{"compound": "Tl2Zr3OF12", "space_group": "R-3m", "system": "at 300 K", "method": "r2SCAN", "lattice thermal conductivity [W/(m K)]": 0.84, "isotopically pure lattice thermal conductivity [W/(m K)]": 0.84, "lattice thermal conductivity in 100 nm grains [W/(m K)]": 0.81, "lattice thermal diffusivity [mm²/s]": 0.34, "isochoric heat capacity [MJ/(m³ K)]": 2.45, "heat capacity weighted anharmonic linewidth percent of frequency": 4.1}
{"compound": "Mg4GeSi", "space_group": "R-3m", "system": "at 300 K", "method": "r2SCAN", "lattice thermal conductivity (a) [W/(m K)]": 7.1, "lattice thermal conductivity (b) [W/(m K)]": 7.1, "lattice thermal conductivity (c) [W/(m K)]": 6.4}
{"compound": "SrCaCoN2", "space_group": "C2/m", "system": "at 300 K", "method": "r2SCAN", "lattice thermal conductivity (a) [W/(m K)]": 5.0, "lattice thermal conductivity (b) [W/(m K)]": 7.1, "lattice thermal conductivity (c) [W/(m K)]": 5.5}
{"compound": "copper gallium ditelluride", "space_group": "R3m", "system": "at 300 K", "method": "r²SCAN+rVV10", "remark": "metallic, and in good metals electrons carry most of the heat; the lattice part leaves out scattering by electrons, so may be too high", "lattice thermal conductivity [W/(m K)]": 9.6, "isotopically pure lattice thermal conductivity [W/(m K)]": 9.8, "lattice thermal conductivity in 100 nm grains [W/(m K)]": 4.8, "lattice thermal diffusivity [mm²/s]": 6.5, "isochoric heat capacity [MJ/(m³ K)]": 1.47, "heat capacity weighted anharmonic linewidth percent of frequency": 1.6, "lab value": "CuGaTe2 (chalcopyrite, I-42d): thermal conductivity 0.064 W/(cm K)"}
{"compound": "dolomite-type CaCo(CO3)2", "system": "at 600 K", "method": "r²SCAN+U", "lattice thermal conductivity (a) [W/(m K)]": 3.1, "lattice thermal conductivity (b) [W/(m K)]": 3.1, "lattice thermal conductivity (c) [W/(m K)]": 2.5}
{"compound": "CuSnIrS4", "space_group": "Imma", "system": "at 300 K", "method": "r2SCAN", "lattice thermal conductivity (a) [W/(m K)]": 6.6, "lattice thermal conductivity (b) [W/(m K)]": 8.2, "lattice thermal conductivity (c) [W/(m K)]": 6.9}
{"compound": "zinc chromite", "space_group": "Fd-3m", "system": "at 300 K", "method": "r²SCAN+U", "lattice thermal conductivity [W/(m K)]": 47, "isotopically pure lattice thermal conductivity [W/(m K)]": 48, "lattice thermal conductivity in 100 nm grains [W/(m K)]": 17, "lattice thermal diffusivity [mm²/s]": 16, "isochoric heat capacity [MJ/(m³ K)]": 2.91, "heat capacity weighted anharmonic linewidth percent of frequency": 0.53}
{"compound": "In(TeO3)Cl", "space_group": "P21/c", "system": "at 300 K", "method": "r²SCAN+rVV10", "lattice thermal conductivity [W/(m K)]": 4.3, "isotopically pure lattice thermal conductivity [W/(m K)]": 4.3, "lattice thermal conductivity in 100 nm grains [W/(m K)]": 2.7, "lattice thermal diffusivity [mm²/s]": 2.1, "isochoric heat capacity [MJ/(m³ K)]": 2.07, "heat capacity weighted anharmonic linewidth percent of frequency": 2.2}
{"compound": "Ba3Ir2O9", "space_group": "R-3c", "system": "at 300 K", "method": "r2SCAN", "lattice thermal conductivity (a) [W/(m K)]": 2.1, "lattice thermal conductivity (b) [W/(m K)]": 2.1, "lattice thermal conductivity (c) [W/(m K)]": 1.9}
{"compound": "Sr2FePtO6", "space_group": "P21/c", "system": "at 300 K", "method": "r²SCAN+U", "lattice thermal conductivity [W/(m K)]": 2.6, "isotopically pure lattice thermal conductivity [W/(m K)]": 2.6, "lattice thermal conductivity in 100 nm grains [W/(m K)]": 2.2, "lattice thermal diffusivity [mm²/s]": 0.94, "isochoric heat capacity [MJ/(m³ K)]": 2.79, "heat capacity weighted anharmonic linewidth percent of frequency": 3.3}
{"compound": "Cu2InGaSe4", "space_group": "I-42m", "system": "at 300 K", "method": "r2SCAN", "lattice thermal conductivity [W/(m K)]": 6.9, "isotopically pure lattice thermal conductivity [W/(m K)]": 6.9, "lattice thermal conductivity in 100 nm grains [W/(m K)]": 2.7, "lattice thermal diffusivity [mm²/s]": 4.0, "isochoric heat capacity [MJ/(m³ K)]": 1.71, "heat capacity weighted anharmonic linewidth percent of frequency": 2.8}
{"compound": "spodiosite-type Ca2(AsO4)Cl", "system": "at 300 K", "method": "r2SCAN", "lattice thermal conductivity (a) [W/(m K)]": 1.8, "lattice thermal conductivity (b) [W/(m K)]": 3.2, "lattice thermal conductivity (c) [W/(m K)]": 1.9}
{"compound": "magnesium dititanate", "space_group": "C2/c", "system": "at 600 K", "method": "r2SCAN", "lattice thermal conductivity (a) [W/(m K)]": 3.9, "lattice thermal conductivity (b) [W/(m K)]": 3.6, "lattice thermal conductivity (c) [W/(m K)]": 4.5}
{"compound": "PtSc6O12", "space_group": "R-3", "system": "at 600 K", "method": "r2SCAN", "lattice thermal conductivity [W/(m K)]": 2.3, "isotopically pure lattice thermal conductivity [W/(m K)]": 2.3, "lattice thermal conductivity in 100 nm grains [W/(m K)]": 2.1, "lattice thermal diffusivity [mm²/s]": 0.67, "isochoric heat capacity [MJ/(m³ K)]": 3.39, "heat capacity weighted anharmonic linewidth percent of frequency": 7.6}
{"compound": "MnVP2O7", "space_group": "C2", "system": "at 300 K", "method": "r²SCAN+U", "lattice thermal conductivity (a) [W/(m K)]": 2.3, "lattice thermal conductivity (b) [W/(m K)]": 2.8, "lattice thermal conductivity (c) [W/(m K)]": 2.8}
{"compound": "EuHfS3", "space_group": "Pnma", "system": "at 600 K", "method": "r2SCAN", "lattice thermal conductivity [W/(m K)]": 1.2, "isotopically pure lattice thermal conductivity [W/(m K)]": 1.2, "lattice thermal conductivity in 100 nm grains [W/(m K)]": 1.1, "lattice thermal diffusivity [mm²/s]": 0.68, "isochoric heat capacity [MJ/(m³ K)]": 1.80, "heat capacity weighted anharmonic linewidth percent of frequency": 5.4}
{"compound": "CuHg2AlTe4", "space_group": "Pmn21", "system": "at 300 K", "method": "r²SCAN+rVV10", "lattice thermal conductivity [W/(m K)]": 1.1, "isotopically pure lattice thermal conductivity [W/(m K)]": 1.1, "lattice thermal conductivity in 100 nm grains [W/(m K)]": 0.67, "lattice thermal diffusivity [mm²/s]": 0.81, "isochoric heat capacity [MJ/(m³ K)]": 1.30, "heat capacity weighted anharmonic linewidth percent of frequency": 4.1}
{"compound": "WMoTe2S2", "space_group": "P-6m2", "system": "at 600 K", "method": "r²SCAN+rVV10", "lattice thermal conductivity [W/(m K)]": 18, "isotopically pure lattice thermal conductivity [W/(m K)]": 19, "lattice thermal conductivity in 100 nm grains [W/(m K)]": 10, "lattice thermal diffusivity [mm²/s]": 9.5, "isochoric heat capacity [MJ/(m³ K)]": 1.87, "heat capacity weighted anharmonic linewidth percent of frequency": 0.77}
{"compound": "Nd2HfS5", "space_group": "Pnma", "system": "at 600 K", "method": "r2SCAN", "lattice thermal conductivity (a) [W/(m K)]": 1.2, "lattice thermal conductivity (b) [W/(m K)]": 1.9, "lattice thermal conductivity (c) [W/(m K)]": 1.6}
{"compound": "BaCaTe2", "space_group": "R-3m", "system": "at 600 K", "method": "r²SCAN+rVV10", "lattice thermal conductivity [W/(m K)]": 2.1, "isotopically pure lattice thermal conductivity [W/(m K)]": 2.2, "lattice thermal conductivity in 100 nm grains [W/(m K)]": 1.7, "lattice thermal diffusivity [mm²/s]": 1.9, "isochoric heat capacity [MJ/(m³ K)]": 1.10, "heat capacity weighted anharmonic linewidth percent of frequency": 3.6}
{"compound": "AuSbTe", "space_group": "C2/c", "system": "at 300 K", "method": "r²SCAN+rVV10", "lattice thermal conductivity [W/(m K)]": 2.4, "isotopically pure lattice thermal conductivity [W/(m K)]": 2.4, "lattice thermal conductivity in 100 nm grains [W/(m K)]": 1.6, "lattice thermal diffusivity [mm²/s]": 1.6, "isochoric heat capacity [MJ/(m³ K)]": 1.49, "heat capacity weighted anharmonic linewidth percent of frequency": 1.1}
{"compound": "Ba2GaSbS5", "space_group": "Pnma", "system": "at 600 K", "method": "r²SCAN+rVV10", "lattice thermal conductivity (a) [W/(m K)]": 0.82, "lattice thermal conductivity (b) [W/(m K)]": 0.83, "lattice thermal conductivity (c) [W/(m K)]": 0.78}
{"compound": "CuZn2MnSe4", "space_group": "I-42m", "system": "at 300 K", "method": "r2SCAN", "remark": "metallic, and in good metals electrons carry most of the heat; the lattice part leaves out scattering by electrons, so may be too high", "lattice thermal conductivity (a) [W/(m K)]": 9.1, "lattice thermal conductivity (b) [W/(m K)]": 9.1, "lattice thermal conductivity (c) [W/(m K)]": 10}
{"compound": "Ca2MgSbAs", "space_group": "Cmc21", "system": "at 300 K", "method": "r²SCAN+rVV10", "lattice thermal conductivity (a) [W/(m K)]": 4.0, "lattice thermal conductivity (b) [W/(m K)]": 2.4, "lattice thermal conductivity (c) [W/(m K)]": 2.8}